Ba4Ge3O10 (I4/mmm), +1.5% uniaxial strain along [110]; PET-MAD-S 1.6+D3(BJ) (machine-learned potential); volume: 13.2 Å³ per atom
B₄N₂PAs (Pmm2); PET-MAD-S 1.6 (machine-learned potential); shear modulus (Hill average): 163.1 GPa; Young's modulus (Hill average): 393.1 GPa; Poisson's ratio (Hill average): 0.205; Vickers hardness (empirical estimate): 24.62 GPa; longitudinal speed of sound in a polycrystal: 10.48 km/s; transverse speed of sound in a polycrystal: 6.382 km/s